First-principles data

DFT-LDA gives NbAlO4 [Cmmm, No. 65] (remark: without LO-TO splitting) a highest phonon wavenumber at q = 0 (without LO–TO splitting) of 838 cm^-1.
PET-OMat-S (machine-learned potential) predicts that FePt2Mn [Pmmm] (remark: not the ground state; without LO-TO splitting) has a highest phonon wavenumber at q = 0 (without LO–TO splitting) of 236 cm^-1.
GFN1-xTB (tight binding) gives fluorite-type CoSi2 [Fm-3m, No. 225] (+1.6% biaxial strain in the (110) plane) (remark: without LO-TO splitting) a highest phonon wavenumber at q = 0 (without LO–TO splitting) of 329 cm^-1.
GFN1-xTB (tight binding) gives ordered Sn0.625Ge0.125Si0.25 [Cm, No. 8] (remark: without LO-TO splitting) a highest phonon wavenumber at q = 0 (without LO–TO splitting) of 348 cm^-1.